## WOF4 + SiF2 → WO(SiF3)F3 (insertion, gas phase)
transition-state theory with Eckart tunneling on r²SCAN-D4//ωB97X-D3(BJ) results
remark: the same calculation in ωB97M-V missed its lab check on rates; overstated, as the saddle lies below the reactants; may be far slower at low pressure
log10 of the rate constant in cm³ molecule⁻¹ s⁻¹ (100 °C, high-pressure limit): -12.2
log10 of the rate constant in cm³ molecule⁻¹ s⁻¹ (200 °C, high-pressure limit): -12.6
log10 of the rate constant in cm³ molecule⁻¹ s⁻¹ (300 °C, high-pressure limit): -12.9
log10 of the rate constant in cm³ molecule⁻¹ s⁻¹ (400 °C, high-pressure limit): -13.0

## amorphous In-Ga-Zn oxide (In:Ga:Zn = 1:4:1), O atom (bonded to 2 In and 1 Ga; 2.75 Å from the defect) at an O vacancy (charge 0; the missing O was bonded to 3 Ga; nearest metals Ga at 1.2 Å, Ga at 1.7 Å, Ga at 3.0 Å, Zn at 3.1 Å and Ga at 3.5 Å)
r2SCAN meta-GGA results
remark: not checked against measurements; a learned potential made the glass; with the core hole its sign may differ
initial-state O 1s binding-energy shift (relative to its element's mean in the defect-free film): -0.39 eV
initial-state O 1s binding-energy shift (relative to the same atom without the defect): 0.16 eV

## aqueous HCl-assisted H2O2 oxidation of the Ge-H bond of GeH2(GeH3)-H, a cluster model for germanium, 3 extra explicit H2O, preassociated etchant at 1 mol/L, concerted oxidation
B3LYP-D4/C-PCM results
remark: this method missed its lab check; B3LYP-D4 and ωB97M-V disagree, so the saddle may be misplaced; ωB97M-V's barriers for Ge and SiGe are far above those from measured etch rates
Gibbs energy rise at 25 °C (between the two points that set ωB97M-V's barrier): 98.2 kJ/mol

## perovskite BaTiO3 with 1 La for Ba and 1 Li for Ba in 8 formula units, lowest arrangement found, stress-free, space group P4mm, pseudocubic axes a ≤ b ≤ c, single domain at 0 K and fixed strain
DFT-LDA results
remark: the same calculation in r2SCAN+rVV10 missed its lab check; functionals disagree over twofold along one direction; the cell is polar, so this may be a frozen ferroelectric's response
mean static permittivity: 285
static permittivity along a: 407
static permittivity along b: 407
static permittivity along c: 40.5